HSE06 with spin–orbit coupling predicts that holes in Na$_2$TeO$_3$ (P2$_1$/c, No. 14) has a thermoelectric power at 900 K and a carrier density of 1e+18 cm⁻³ of 687 uV/K, a thermoelectric power at 900 K and a carrier density of 1e+19 cm⁻³ of 489 uV/K, a thermoelectric power at 900 K and a carrier density of 1e+20 cm⁻³ of 293 uV/K and a thermoelectric power at 900 K and a carrier density of 1e+21 cm⁻³ of 114 uV/K.
HSE06 with spin–orbit coupling predicts that holes in Ca$_3$PbH$_2$ (Cmcm, No. 63) has a thermoelectric power at 900 K and a carrier density of 1e+18 cm⁻³ of -107 uV/K, a thermoelectric power at 900 K and a carrier density of 1e+19 cm⁻³ of 1 uV/K, a thermoelectric power at 900 K and a carrier density of 1e+20 cm⁻³ of 204 uV/K and a thermoelectric power at 900 K and a carrier density of 1e+21 cm⁻³ of 112 uV/K.
HSE06 with spin–orbit coupling predicts that holes in HfGa$_2$ (I4$_1$/amd, No. 141) has a thermoelectric power at 900 K and a carrier density of 1e+18 cm⁻³ of 12 uV/K, a thermoelectric power at 900 K and a carrier density of 1e+19 cm⁻³ of 12 uV/K, a thermoelectric power at 900 K and a carrier density of 1e+20 cm⁻³ of 11 uV/K and a thermoelectric power at 900 K and a carrier density of 1e+21 cm⁻³ of 9 uV/K.
HSE06 with spin–orbit coupling gives holes in Cd4ZnO5 (I4) a thermoelectric power at 900 K and a carrier density of 1e+18 cm⁻³ of 611 uV/K, a thermoelectric power at 900 K and a carrier density of 1e+19 cm⁻³ of 664 uV/K, a thermoelectric power at 900 K and a carrier density of 1e+20 cm⁻³ of 469 uV/K and a thermoelectric power at 900 K and a carrier density of 1e+21 cm⁻³ of 271 uV/K.
HSE06 with spin–orbit coupling gives holes in PtP$_2$S$_6$ (C2, No. 5) a thermoelectric power at 900 K and a carrier density of 1e+18 cm⁻³ of 755 uV/K, a thermoelectric power at 900 K and a carrier density of 1e+19 cm⁻³ of 557 uV/K, a thermoelectric power at 900 K and a carrier density of 1e+20 cm⁻³ of 361 uV/K and a thermoelectric power at 900 K and a carrier density of 1e+21 cm⁻³ of 183 uV/K.
HSE06 with spin–orbit coupling predicts that electrons in HfO2 (Pca21) has a thermoelectric power at 900 K and a carrier density of 1e+18 cm⁻³ of -824 uV/K, a thermoelectric power at 900 K and a carrier density of 1e+19 cm⁻³ of -625 uV/K, a thermoelectric power at 900 K and a carrier density of 1e+20 cm⁻³ of -428 uV/K and a thermoelectric power at 900 K and a carrier density of 1e+21 cm⁻³ of -234 uV/K.
r2SCAN with spin–orbit coupling predicts that mobile electrons in ordered In$_{0.5}$Ga$_{0.5}$O (R$\bar{3}$m, No. 166) (remark: The undoped crystal's own electrons and holes change the coefficient by 10 μV/K or more up to 10²⁰ per cm³ at 300 K, up to 10²⁰ at 600 K and up to 10²⁰ at 900 K, and the second set's often at heavier doping and lower temperature too. Those values, of which some even have their sign reversed, hang on the overlap, and on giving electrons and holes the same relaxation time. r2SCAN can close a real gap. HSE06 gives these bands a gap of 0.05 eV) has a thermoelectric power at 900 K and a carrier density of 1e+18 cm⁻³ of 34 uV/K, a thermoelectric power at 900 K and a carrier density of 1e+19 cm⁻³ of 30 uV/K, a thermoelectric power at 900 K and a carrier density of 1e+20 cm⁻³ of -22 uV/K and a thermoelectric power at 900 K and a carrier density of 1e+21 cm⁻³ of -107 uV/K.
r2SCAN with spin–orbit coupling gives mobile electrons in CuScZrS$_4$ (Imma, No. 74) (remark: The undoped crystal's own electrons and holes change the coefficient by 10 μV/K or more up to 10¹⁸ per cm³ at 300 K, up to 10¹⁹ at 600 K and up to 10²⁰ at 900 K, and the second set's often at heavier doping and lower temperature too. Those values hang on the gap, and on giving electrons and holes the same relaxation time. r2SCAN usually makes a gap too narrow. HSE06 gives these bands a gap of 0.74 eV) a thermoelectric power at 900 K and a carrier density of 1e+18 cm⁻³ of -16 uV/K, a thermoelectric power at 900 K and a carrier density of 1e+19 cm⁻³ of -42 uV/K and a thermoelectric power at 900 K and a carrier density of 1e+20 cm⁻³ of -126 uV/K.
HSE06 with spin–orbit coupling gives electrons in Ba2Ca2Sb2S (I4/mmm) a thermoelectric power at 900 K and a carrier density of 1e+18 cm⁻³ of -478 uV/K, a thermoelectric power at 900 K and a carrier density of 1e+19 cm⁻³ of -311 uV/K and a thermoelectric power at 900 K and a carrier density of 1e+20 cm⁻³ of -140 uV/K.
r2SCAN with spin–orbit coupling gives holes in ordered Hg$_{0.5}$Cd$_{0.5}$S (P$\bar{4}$m2, No. 115) (remark: The undoped crystal's own electrons and holes change the coefficient by 10 μV/K or more up to 10¹⁸ per cm³ at 600 K and up to 10¹⁹ at 900 K, and the second set's often at heavier doping and lower temperature too. Those values, of which some even have their sign reversed, hang on the gap, and on giving electrons and holes the same relaxation time. r2SCAN usually makes a gap too narrow. HSE06 gives these bands a gap of 1.22 eV) a thermoelectric power at 900 K and a carrier density of 1e+18 cm⁻³ of -10 uV/K, a thermoelectric power at 900 K and a carrier density of 1e+19 cm⁻³ of 498 uV/K, a thermoelectric power at 900 K and a carrier density of 1e+20 cm⁻³ of 335 uV/K and a thermoelectric power at 900 K and a carrier density of 1e+21 cm⁻³ of 153 uV/K.
r2SCAN with spin–orbit coupling gives holes in Bi$_3$AsS$_6$ (Cmc2$_1$, No. 36) (remark: The undoped crystal's own electrons and holes change the coefficient by 10 μV/K or more up to 10¹⁸ per cm³ at 900 K, and the second set's often at heavier doping and lower temperature too. Those values hang on the gap, and on giving electrons and holes the same relaxation time. r2SCAN usually makes a gap too narrow. HSE06 gives these bands a gap of 1.38 eV) a thermoelectric power at 900 K and a carrier density of 1e+18 cm⁻³ of 391 uV/K, a thermoelectric power at 900 K and a carrier density of 1e+19 cm⁻³ of 552 uV/K, a thermoelectric power at 900 K and a carrier density of 1e+20 cm⁻³ of 363 uV/K and a thermoelectric power at 900 K and a carrier density of 1e+21 cm⁻³ of 164 uV/K.
r2SCAN with spin–orbit coupling predicts that holes in Mg$_3$WO$_6$ (P2$_1$/c, No. 14) has a thermoelectric power at 900 K and a carrier density of 1e+18 cm⁻³ of 860 uV/K, a thermoelectric power at 900 K and a carrier density of 1e+19 cm⁻³ of 662 uV/K, a thermoelectric power at 900 K and a carrier density of 1e+20 cm⁻³ of 464 uV/K and a thermoelectric power at 900 K and a carrier density of 1e+21 cm⁻³ of 268 uV/K.
HSE06 with spin–orbit coupling predicts that holes in PtN2 (Pa-3) has a thermoelectric power at 900 K and a carrier density of 1e+18 cm⁻³ of 713 uV/K, a thermoelectric power at 900 K and a carrier density of 1e+19 cm⁻³ of 515 uV/K, a thermoelectric power at 900 K and a carrier density of 1e+20 cm⁻³ of 321 uV/K and a thermoelectric power at 900 K and a carrier density of 1e+21 cm⁻³ of 149 uV/K.
r2SCAN with spin–orbit coupling gives mobile electrons in NdZnAsO (P4/nmm, No. 129) a thermoelectric power at 900 K and a carrier density of 1e+18 cm⁻³ of -525 uV/K, a thermoelectric power at 900 K and a carrier density of 1e+19 cm⁻³ of -336 uV/K and a thermoelectric power at 900 K and a carrier density of 1e+20 cm⁻³ of -179 uV/K.
HSE06 with spin–orbit coupling gives holes in SrIr$_2$B$_2$ (Fddd, No. 70) a thermoelectric power at 900 K and a carrier density of 1e+18 cm⁻³ of 24 uV/K, a thermoelectric power at 900 K and a carrier density of 1e+19 cm⁻³ of 24 uV/K, a thermoelectric power at 900 K and a carrier density of 1e+20 cm⁻³ of 26 uV/K and a thermoelectric power at 900 K and a carrier density of 1e+21 cm⁻³ of 40 uV/K.
r2SCAN with spin–orbit coupling gives mobile electrons in AgCu$_2$PS$_4$ (I$\bar{4}$2m, No. 121) a thermoelectric power at 900 K and a carrier density of 1e+18 cm⁻³ of -651 uV/K, a thermoelectric power at 900 K and a carrier density of 1e+19 cm⁻³ of -456 uV/K, a thermoelectric power at 900 K and a carrier density of 1e+20 cm⁻³ of -280 uV/K and a thermoelectric power at 900 K and a carrier density of 1e+21 cm⁻³ of -142 uV/K.